First-principles data

At the HSE06 on r2SCAN+rVV10 geometries level, a free-standing (112) film of 6 cation layers cut from anatase (I41/amd) TiO2 (with 1 × (O replaced by 2 F) on each face per 29 Å² cell) (remark: not checked against measurements; the k-mesh can miss a band edge) shows a χ (bulk CBM, two-surface average) of 5.92 eV.
At the PBE0-D3(BJ)/SMD//B3LYP-D4 with 12 explicit outer waters level, the aqueous equilibrium [Hf(C2H5NO2)(OH)4(H2O)] + C2H5NO2 ⇌ [Hf(C2H4NO2)2(OH)2(H2O)] + 2 H2O (ligand, in any protonation state: glycinate) (remark: not checked against measurements, and ωB97M-V/SMD's mean absolute error on binding constants is 1.8 log units) shows a common logarithm of the reaction equilibrium constant at 25 °C of 3.4.
According to transition-state theory on r2SCAN+rVV10, the reaction O-H* + Zr(NMe2)4 → O-Zr(NMe2)3* + HNMe2 (Zr(NMe2)4 = tetrakis(dimethylamido)zirconium) at a full inhibitor layer of (dimethylamino)trimethylsilane (bound by SiMe3(NMe2) + H* → SiC3H9* + C2H7N; 2.8 per nm²) on amorphous SiO2 with 4.1 OH per nm² (1.45 nm² cell, gas at 10 Pa) (remark: not checked against measurements; one patch of a glass that a learned potential made; the slab has a lower form; with estimated vibrations) has an Arrhenius activation energy referenced to the adsorbed state at 250 °C of 1.44 eV, a log10 A (s⁻¹), reaction from the adsorbed state, 250 °C of 8.7, a base-10 logarithm of the unimolecular rate constant from the adsorbed state in s⁻¹ at 250 °C of -5.2, a log10 of the backward rate constant (s⁻¹) at 250 °C of 5.0 and a log10 of the reaction probability at 250 °C of -18.1.
According to B2GP-PLYP-D3(BJ)//ωB97X-D3(BJ), dissociative electron ionisation of an isolated SiClBrI2 molecule giving neutral SiClI2, Br⁺ and 2 outgoing electrons (remark: not checked against measurements) has a thermochemical threshold E_th(0 K) of 15.30 eV.
According to r²SCAN, the D513 Ni2Al3(11-20) / 7.4 F atoms per nm² / D513 Ni2Al3(11-20) junction (listed from the bottom up, close-packed rows parallel) (remark: an idealized interface; a lower structure may exist) has a minimum F-Al internuclear distance of 1.80 Å and a minimum F-Ni internuclear distance of 2.99 Å.
According to CCSD(T)//PBE0-D3(BJ), the gas-phase reaction WO2I → WOI + O (remark: not checked against measurements) has a Δ_rH(298 K) of 684.0 kJ/mol.
At the r²SCAN level, host-network oxygen near the interface of a-InGa3Zn2O8 covered by a-Al2O3 (5.2 Å into the amorphous Al2O3 from interface 1, total charge +1, reaction: O-H → H on another O, sought towards the channel's middle) (remark: one path at one site in one model; not checked against measurements) shows an activation energy of the reverse reaction of 1.08 eV.
According to rev-vdW-DF2, the H2O* + I* -> HI* + OH* step on the Al-terminated Al3Ta(110) slab (remark: not checked against measurements) has a reaction energy relative to isolated adsorbed species, without coadsorbate interactions of 0.53 eV.
According to HSE06, a vacancy of O next to a vacancy of Sn in rutile SnO2 [P42/mnm] (in its lowest form at each charge) (remark: not checked against measurements) has a defect relaxation volume in charge state -1 at E_F = E_VBM of 6.7 Å3 and an Ω_rel for q = -1 with E_F at the conduction-band minimum of -2.1 Å3.
According to r2SCAN+rVV10, HfO2:(Gd,F) in the polar Pca2₁ phase, 6.25% cation-site Gd and 3.12% anion-site F (stress-free, one quasi-random Hf30Gd2O62F2 cell, single domain, axis 1 the long one and 3 along the polarization as counted from fluorite) (remark: not checked against measurements) has a piezoelectric charge constant d33 of -2.1 pm/V, a piezoelectric charge constant d31 of -2.6 pm/V, a piezoelectric charge constant d32 of -1.7 pm/V, a piezoelectric charge constant d15 of -2.4 pm/V, a piezoelectric charge constant d24 of 7.1 pm/V and a piezoelectric strain coefficient d33,f of a laterally clamped film, along c of -3.49 pm/V.
At the r²SCAN level, an In atom (neighbours O at 2.09, 2.11, 2.12, 2.13 and 2.15 Å; nearest metal Ga at 2.93 Å; 2.5 Å from the defect) at an O vacancy (charge +1; the missing O was bonded to 1 In, 1 Ga and 2 Zn; nearest metals Ga at 1.9 Å, Zn at 2.0 Å, In at 2.5 Å, Zn at 2.6 Å and Zn at 3.3 Å) in InGaZnO4 (amorphous) (remark: not checked against measurements; a learned potential made the glass; it may ionize in a larger cell; this method's Ga and In couplings were 30 to 70% too small in two measured radicals; the isotropic part lacks core polarization; this form is never the stable one in HSE06) shows an A_iso(¹¹⁵In) of 212 MHz, a ¹¹⁵In hyperfine interaction along the principal axis of weakest coupling of 205 MHz, a ¹¹⁵In hyperfine coupling tensor principal component (intermediate in magnitude) of 206 MHz and an A_max(¹¹⁵In) (hyperfine principal value of largest magnitude) of 223 MHz.
According to r²SCAN, interstitial O in a stack of orthorhombic Hf0.5Zr0.5O2 between TiN(111) electrodes (1.2 Å from the electrode's outer plane at interface 2, 6.3×10¹³ per cm²) (remark: one site in one model; not checked against measurements) has an E^f at E_F of the metal electrode, vs. O2 molecules of -5.83 eV.
At the ωB97M-V/SMD//B3LYP-D4 level, the SiH2(GeH3)-GeH3 cluster model of SiGe at the second transition state of NH3-mediated Si–Ge bond hydrolysis in water (3 further explicit waters, etchant at 1 mol/L, direct path with no adduct; at this point: H transfer) shows an IAO charge on the central Si atom of 0.89 e and an IAO charge q(Ge) of the leaving atom of -0.11 e.
According to r2SCAN-D4//PBE0-D3(BJ), the gas-phase reaction BH3 + NH3 → BH2(NH2) + H2 (remark: not checked against measurements; the barrier from the reactants' complex may be much higher) has an enthalpy of activation at 298 K (one step, relative to separated reactants) of 8.2 kJ/mol.
According to HSE06 on r2SCAN geometries, an O atom (bonded to 1 In and 3 Zn; 2.82 Å from the defect) at an O vacancy holding two H (charge +2; as one H on metal and a hydroxyl; the missing O was bonded to 1 In and 3 Zn; nearest metals Zn at 2.0 Å, Zn at 2.3 Å, Zn at 2.4 Å, In at 2.4 Å and Zn at 3.2 Å) in amorphous In-Zn-O with In:Zn = 1:3 (remark: such values missed their lab check; a learned potential made the glass) has a ¹⁷O quadrupolar coupling constant C_Q of 1.76 MHz.
At the PBEsol + Boltzmann transport with a constant mean free path level, Cs [Im-3m] (r2SCAN structure) (remark: the same calculation in r2SCAN missed its lab check) shows a Hall carrier concentration n_H at 295 K (from the magnitude of the mean R_H) of 0.847 ×10²² cm⁻³ and a ratio of Hall mobility to mean free path (in nm) at 295 K of 2.35 cm²/(V s).